{"compound": "RbErS2", "space_group": "R-3m, no. 166", "method": "r2SCAN+rVV10 shifted to the HSE06 gap", "remark": "4f levels left out", "threshold energy for direct absorption of 1 per micrometer [eV]": 4.03, "theoretical E_onset − E_g [eV]": 0.80, "threshold energy for direct absorption of 10 per micrometer [eV]": 4.07, "direct optical absorption coefficient α at λ = 589 nm [per μm]": 0.00, "photovoltaic efficiency limit of a 0.5 μm film from direct optical transitions [%]": 0.0}
{"compound": "C6H16Ag2Br4N2", "space_group": "P21/c, no. 14", "method": "r2SCAN+rVV10 shifted to the HSE06 gap", "threshold energy for direct absorption of 1 per micrometer [eV]": 4.16, "theoretical E_onset − E_g [eV]": 0.10, "threshold energy for direct absorption of 10 per micrometer [eV]": 4.53, "direct optical absorption coefficient α at λ = 589 nm [per μm]": 0.00, "photovoltaic efficiency limit of a 0.5 μm film from direct optical transitions [%]": 0.0}
{"compound": "BaTiGe3O9", "space_group": "P-6c2, no. 188", "method": "r2SCAN shifted to the HSE06 gap", "threshold energy for direct absorption of 1 per micrometer [eV]": 5.13, "theoretical E_onset − E_g [eV]": 0.11, "threshold energy for direct absorption of 10 per micrometer [eV]": 5.36, "direct optical absorption coefficient α at λ = 589 nm [per μm]": 0.00, "photovoltaic efficiency limit of a 0.5 μm film from direct optical transitions [%]": 0.0}
{"compound": "C13H11NO3S", "space_group": "P-1, no. 2", "method": "r2SCAN+rVV10 shifted to the HSE06 gap", "threshold energy for direct absorption of 1 per micrometer [eV]": 4.57, "theoretical E_onset − E_g [eV]": 0.04, "threshold energy for direct absorption of 10 per micrometer [eV]": 4.73, "direct optical absorption coefficient α at λ = 589 nm [per μm]": 0.00, "photovoltaic efficiency limit of a 0.5 μm film from direct optical transitions [%]": 0.0}